When SiO2 (alpha, P3121) is measured, the formation enthalpy is -910.94 kJ/mol, or -3.1471 eV/atom (298 K). We ran PBE+D3(BJ) on silicon dioxide [I-4, tetragonal] and found that its energy of formation is -2.7 eV/atom. When half-Heusler NiLuSb (+3.6% (111) biaxial strain, out-of-plane dimension fixed) is calculated with DFT (PBEsol), the lowest optical phonon at the zone centre (negative if imaginary) is 140.3 cm⁻¹. We ran PW91 on PbSi3C4 [Cm, monoclinic] (fixed SnSi3C4 cell) and found that its calculated band gap is 1.6 eV. When LiCH3O3 [Pna2_1, orthorhombic] ((001) in-plane biaxial strain of -1.5%) is calculated with HSE06@PBE, the calculated band gap is 7.2 eV.